CuMgP (Pnma), under biaxial strain of -1% in the (100) plane by DFT (PBEsol) -> minimum optical phonon frequency ω$_{min}$ at the Γ point (imaginary modes negative) 82.33 cm^-1
In$_{6}$GaP$_{7}$ (R3m) by MACE-MPA-0 (machine-learned potential) -> minimum optical phonon frequency ω$_{min}$ at the Γ point (imaginary modes negative) 31.16 cm^-1
Hg$_{3}$Cd$_{3}$SSe$_{5}$ (P3m1) by DFT (PBE) -> minimum optical phonon frequency ω$_{min}$ at the Γ point (imaginary modes negative) 17.17 cm^-1
RbCdSb (P4/nmm), +2.4% biaxial strain in the (001) plane by DFT (r2SCAN) -> minimum optical phonon frequency ω$_{min}$ at the Γ point (imaginary modes negative) 43.28 cm^-1
Ti$_{2}$ZrN$_{3}$ (I4/mmm), (001)-plane biaxial strain: +2%, cell clamped out of plane by PET-MAD-S 1.6 (machine-learned potential) -> minimum optical phonon frequency ω$_{min}$ at the Γ point (imaginary modes negative) 158.6 cm^-1
AlB$_{5}$As$_{6}$ (P-6m2) by PET-OMAD-S+D3(BJ) (machine-learned potential) -> minimum optical phonon frequency ω$_{min}$ at the Γ point (imaginary modes negative) -337.9 cm^-1
NiPtCo$_{2}$ (Cmmm) by EAM (force field) -> minimum optical phonon frequency ω$_{min}$ at the Γ point (imaginary modes negative) 98.75 cm^-1
In$_{2}$Zr$_{3}$La$_{3}$C$_{2}$ (P-4m2) by MACE-MPA-0 (machine-learned potential) -> minimum optical phonon frequency ω$_{min}$ at the Γ point (imaginary modes negative) -240.4 cm^-1
Zn$_{3}$B$_{2}$Ge$_{3}$C$_{2}$ (P-6m2) by PET-OMat-S (machine-learned potential) -> minimum optical phonon frequency ω$_{min}$ at the Γ point (imaginary modes negative) -102.9 cm^-1
orthorhombic perovskite TiBaO$_{3}$, ε_[010] = +1.5%, uniaxial by rigid-ion Morse (force field) (remark: doubtful) -> minimum optical phonon frequency ω$_{min}$ at the Γ point (imaginary modes negative) 185.4 cm^-1
Cd1 Cu2 S4 Ti1 (#121) by DFT (PBEsol) -> minimum optical phonon frequency ω$_{min}$ at the Γ point (imaginary modes negative) 58.59 cm^-1
Na2O (Pn-3m) by PET-OMAD-S (machine-learned potential) -> minimum optical phonon frequency ω$_{min}$ at the Γ point (imaginary modes negative) 13.75 cm^-1
A15 AlMo$_{3}$ by DFT (PBE) -> minimum optical phonon frequency ω$_{min}$ at the Γ point (imaginary modes negative) 156.9 cm^-1
SnTiSr$_{2}$O$_{6}$ (P4/mmm), at a pressure of 3 GPa by PET-OMAD-S (machine-learned potential) -> minimum optical phonon frequency ω$_{min}$ at the Γ point (imaginary modes negative) -170.3 cm^-1
ordered CaBr$_{0.5}$I$_{1.5}$ (P3m1) by BLYP+D3 -> minimum optical phonon frequency ω$_{min}$ at the Γ point (imaginary modes negative) 27.16 cm^-1
Mg$_{3}$SbBi (P3m1), under biaxial strain of +0.8% in the (0001) plane by DFT (PBEsol) -> minimum optical phonon frequency ω$_{min}$ at the Γ point (imaginary modes negative) 63.15 cm^-1
HfTiS4 (P-3m1), -2% biaxial strain in the (0001) plane by PBE+D3(BJ) -> minimum optical phonon frequency ω$_{min}$ at the Γ point (imaginary modes negative) 35.40 cm^-1
InOCl, ultrathin sheet, biaxial in-plane strain ε = +2.4% by SevenNet-l3i5 (machine-learned potential) -> minimum optical phonon frequency ω$_{min}$ at the Γ point (imaginary modes negative) 71.01 cm^-1
Y3C2Br (P-3m1), +1.5% biaxial strain in the (0001) plane by optB88-vdW -> minimum optical phonon frequency ω$_{min}$ at the Γ point (imaginary modes negative) -25.94 cm^-1
ferroelectric LiTaO3 (R3c), +1.5% uniaxial strain along [11-20] by DFT (r2SCAN) -> minimum optical phonon frequency ω$_{min}$ at the Γ point (imaginary modes negative) 141.4 cm^-1
hexagonal ZnS by r²SCAN+D4 -> minimum optical phonon frequency ω$_{min}$ at the Γ point (imaginary modes negative) 71.05 cm^-1, mean high-frequency relative permittivity 5.384, isotropically averaged refractive index n(λ → ∞) 2.320, n$_{e}$ − n$_{o}$ 0.024 [experimental value: ZnS (phase not stated): electronic permittivity 5.14 (298 K), refractive index 2.3 (approximate); ZnS (wurtzite, P63mc): size of the birefringence 0.02]
CuAl5 (Amm2) by MACE-MPA-0 (machine-learned potential) -> minimum optical phonon frequency ω$_{min}$ at the Γ point (imaginary modes negative) 53.78 cm^-1
NbGa$_{3}$Li$_{3}$O$_{8}$ (R-3m) by MACE-MPA-0 (machine-learned potential) -> minimum optical phonon frequency ω$_{min}$ at the Γ point (imaginary modes negative) 68.29 cm^-1
ordered AlP$_{0.5}$As$_{0.25}$Sb$_{0.25}$ (Pmm2), +1.5% [100] uniaxial strain, lateral dimensions fixed by DFT (PBE) -> minimum optical phonon frequency ω$_{min}$ at the Γ point (imaginary modes negative) 72.74 cm^-1